Computed values

## 2H-MoS2, Nb_Mo center, 2H polytype, at the measured lattice, charge -1, atom: Mo with 6 S at 2.40 to 2.41 Å, 3.2 Å from the defect
HSE06 ΔSCF on r2SCAN geometries results
remark: such values missed their lab check, which had only other elements
Mo 3d BE shift vs. pristine crystal: -0.51 eV